First-principles data

## Ag diffusion in the Σ9 symmetric tilt grain boundary of fcc Cu with (221) boundary plane and [1-10] tilt axis
PBEsol results
remark: the same calculation in r2SCAN missed its lab check
Ag_Cu–V_Cu pair migration barrier along [11-4]: 1.07 eV
silver interstitial or interstitialcy migration barrier in the [1-10] direction: 0.54 eV
silver interstitial or interstitialcy migration barrier in the [11-4] direction: 0.90 eV